Computed values

Pb substituting for Sn in LiScPdSn [F-43m] (1 in 8) was studied in PBEsol+DMFT, where its largest lasting moment of a d shell in the paramagnet equals 0.013 μB and its largest instantaneous moment of a d shell equals 0.726 μB.